DFT results

(11$\bar{2}$0) K$_3$Pd$_8$Hg surface (#160) by r2SCAN meta-GGA -> WF 3.42 eV
(11$\bar{2}$3) Pt$_2$ZrAl surface (#194) by DFT (PBEsol) -> WF 4.17 eV
(301) MgBeGa surface (#62) by r2SCAN meta-GGA -> WF 3.72 eV
(001) V$_2$Tc$_2$Si surface (#139) by r2SCAN meta-GGA -> WF 5.10 eV
B2 VRu (Pm-3m), (211) surface by r2SCAN meta-GGA -> WF 4.14 eV
Sr3Pt2 (R-3), (0001) surface by r2SCAN meta-GGA -> WF 2.46 eV
PtCu (P4/mmm), (100) surface by r2SCAN meta-GGA -> WF 4.99 eV
(211) Rh$_3$Sn surface (#221) by r2SCAN meta-GGA -> WF 4.54 eV
(110) RuIr$_2$Ge$_7$ surface (#139) by r2SCAN meta-GGA -> WF 4.64 eV
(012) CaIrIn$_4$ surface (#51) by r2SCAN meta-GGA -> WF 4.02 eV
(110) Hf$_2$OsTl surface (#123) by r2SCAN meta-GGA -> WF 4.13 eV
RaPdSi (P213), (201) surface by DFT (PBEsol) -> WF 3.13 eV